Computed values

formula & symmetry & system & method & calculated band gap E_g [eV] \\
\hline
strontium tin telluride SrSn2Te3 & Pmc21 & - & DFT-HSE06 & 0.88 \\
AuSeO4 & I-4 & - & SOGGA & 0.00 \\
gold silicide Au4Si & - & (110)-cut slab, approximately 8 Å thick & DFT (LDA) & 0.00 \\
lanthanum copper fluoride LaCu2F6 & C2/m & (110) face, film 14.7 angstroms in thickness & WC & 0.00 \\